DFT results

SiAsTe3 (R-3) | r²SCAN+rVV10 | shear modulus: 16 GPa | Young modulus: 41 GPa
L12 In3Y | r2SCAN meta-GGA | mass density: 7.33 g/cm^3 | decomposition energy (negative if stable): -96 meV per atom | cohesive energy: 3.36 eV atom⁻¹ | N(EF): 0.49 per eV per atom
PtYAs (P6_3/mmc) | r2SCAN meta-GGA | ΔHf: -1.4 eV atom⁻¹
Al2Mg2Se3S2 (P-3m1), Sb_Mg defect | a hydrogen-like model (on r²SCAN+rVV10's band mass) (remark: a hydrogen-like estimate) | donor ionisation energy EC − ED calculated with HSE06: 0.04 eV | distance of the deepest charge transition level from the closer band edge, calculated with HSE06: 0.04 eV
Cd2TeSe (P-4m2), carriers: electrons | HSE06 hybrid DFT | smallest vertical energy difference, up to 5 eV, between the electron band and the next band near the conduction band edge in HSE06: 2.21 eV
Sn3AgLa3 (C2/m) | DFT (PBEsol) | shear modulus: 34 GPa | Young modulus: 86 GPa
TeSe2O6 (P2_1/c) | HSE06 hybrid DFT | calculated direct gap Eg^dir: 2.97 eV | calculated Eg^SOC: 2.62 eV
B2 CoFe(110) slab (Pm-3m) | RPBE (remark: on (110), O next to Fe, H to Co and Fe) | activation barrier Ea for dissociating gaseous H2O on the surface, calculated with the RPBE functional: 0.59 eV | dissociation barrier of adsorbed H2O (RPBE): 0.78 eV | H2O dissociation TS energy (RPBE): 0.59 eV | RPBE energy of H2O fragments coadsorbed on neighboring sites: -0.27 eV
B2 LuAu (Pm-3m), (110) surface | r2SCAN meta-GGA | surface energy per unit area: 1.2 J m-2
SnBaLi2Te4 (I-42m) | DD-r²SCANH with spin-orbit coupling | Eg^dir − Eg (DD-r2SCANH): 0.00 eV
CuNi4La(11-21) slab (P-6m2) | r2SCAN meta-GGA | E_vac − EF: 3.7 eV
cadmium pyrotantalate (Cd2Ta2O7) (Fd-3m) | HSE06 hybrid DFT | calculated direct gap Eg^dir: 4.09 eV